Simulation summary

HfRh5Ga4 (P4/mmm, tetragonal); DFT-r2SCAN; interband ε2 averaged over 800–2500 nm: 28
Sr3Ni2Cu2P4 (P-3m1); DFT-r2SCAN; interband ε2 averaged over 800–2500 nm: 11
Ba2Pt8As (Amm2, orthorhombic); DFT-r2SCAN; interband ε2 averaged over 800–2500 nm: 41
Y8As3PTe4 (R-3m, rhombohedral); r²SCAN+rVV10; interband ε2 averaged over 800–2500 nm: 4.3
CaCuAgGe2 (I-4m2, tetragonal); DFT-r2SCAN; interband ε2 averaged over 800–2500 nm: 17
MnRh3In2 (P-3m1, trigonal); DFT-r2SCAN; interband ε2 averaged over 800–2500 nm: 26
Ca2Zn3GaGe4 (P-4m2, tetragonal); DFT-r2SCAN; interband ε2 averaged over 800–2500 nm: 14
Pd2Ag2Bi (C2/m, monoclinic); DFT-r2SCAN; interband ε2 averaged over 800–2500 nm: 32
Ca3Ru2Ge4 (C2/m, monoclinic); DFT-r2SCAN; interband ε2 averaged over 800–2500 nm: 28
Y2AuAl8 (P4/mmm, tetragonal); DFT-r2SCAN; interband ε2 averaged over 800–2500 nm: 30
Sr3Pt2Ge4 (C2/m, monoclinic); DFT-r2SCAN; interband ε2 averaged over 800–2500 nm: 18
Ca2Rh5AgB2 (P4/mbm, tetragonal); DFT-r2SCAN; interband ε2 averaged over 800–2500 nm: 28
Y2RhSn4 (Amm2, orthorhombic); DFT-r2SCAN; interband ε2 averaged over 800–2500 nm: 29
Ba4SrLa3Te8 (R-3m, rhombohedral); r²SCAN+rVV10; interband ε2 averaged over 800–2500 nm: 1.5
Sc2Pd3Ag4 (C2/m, monoclinic); DFT-r2SCAN; interband ε2 averaged over 800–2500 nm: 26
Pt5Cu3 (P1, triclinic); DFT-r2SCAN; interband ε2 averaged over 800–2500 nm: 76
BaRhBN (P4/nmm, tetragonal); DFT-r2SCAN; interband ε2 averaged over 800–2500 nm: 7.8
Sr3In3Al2 (Cmcm, orthorhombic); DFT-r2SCAN; interband ε2 averaged over 800–2500 nm: 24
ZrRhPdAu (Pmmm, orthorhombic); DFT-r2SCAN; interband ε2 averaged over 800–2500 nm: 13
Sr5Ca2Sn3N2 (Cmmm, orthorhombic); DFT-r2SCAN; interband ε2 averaged over 800–2500 nm: 7.5
Zr2IrCu (Pmc21, orthorhombic); DFT-r2SCAN; interband ε2 averaged over 800–2500 nm: 41
Sr3Rh4Al12 (P63/mmc, hexagonal); DFT-r2SCAN; interband ε2 averaged over 800–2500 nm: 32
Sc2CuN (Cmcm, orthorhombic); DFT-r2SCAN; interband ε2 averaged over 800–2500 nm: 25
Sr5Al2Sn5 (C2/m); DFT-r2SCAN; interband ε2 averaged over 800–2500 nm: 20
ScMgB4 (P6/mmm, hexagonal); DFT-r2SCAN; interband ε2 averaged over 800–2500 nm: 8.2
Hf3CoTe (P21/m, monoclinic); DFT-r2SCAN; interband ε2 averaged over 800–2500 nm: 36
CaY2Si2 (P4/mbm, tetragonal); DFT-r2SCAN; interband ε2 averaged over 800–2500 nm: 16
TiTa5Mn4 (P4/mmm, tetragonal); DFT-r2SCAN; interband ε2 averaged over 800–2500 nm: 30
NdIrIn2 (Cmcm, orthorhombic); DFT-r2SCAN; interband ε2 averaged over 800–2500 nm: 25
MgTaB4 (Immm, orthorhombic); DFT-r2SCAN; interband ε2 averaged over 800–2500 nm: 9.9
La3Co2Al3 (C2/m, monoclinic); DFT-r2SCAN; interband ε2 averaged over 800–2500 nm: 38
Ba2In3Al4Sn (P-4m2, tetragonal); DFT-r2SCAN; interband ε2 averaged over 800–2500 nm: 25